Compound; Symmetry; Case; Method; E_surf [J m-2]
Y15Ga3TeS11; P1; (1-10) surface; r²SCAN; 0.9
Ta5Mo2C5; I4/mmm; (110)-oriented surface; r²SCAN; 2.0